Calculated properties

According to B3PW91, a Cl substitutional on O (Cl_O) (site 3 of 4) in Ba2VO4 [P21/c] (site fraction 1/16) has a theoretical gap between filled and empty levels of 2.657 eV, a net spin moment of the cell of 5 μB and a largest spin moment on one atom of 1.669 μB. At the r2SCAN level, an Al substitutional on Cd (Al_Cd) in Pb3CdSeTe3 [Pmmm] (site fraction 1/4) shows a theoretical gap between filled and empty levels of 0.000 eV. According to N12, In5GaAsSb5 [P3m1] has a theoretical gap between filled and empty levels of 0.000 eV. According to PBEsol, a Pb substitutional on In (Pb_In) in InAl4AsSb4 [R3m] (site fraction 1/4) has a theoretical gap between filled and empty levels of 0.000 eV.